Computed values

Formula & Method & Remark & Segregation energy relative to the same defect in bulk TiN (negative = favourable) [eV] \\
\hline
diffusion of the Ti self-interstitial along the Σ3 (111)[1-10] symmetric tilt grain boundary in rock-salt TiN & r2SCAN & not checked against measurements & -1.66 \\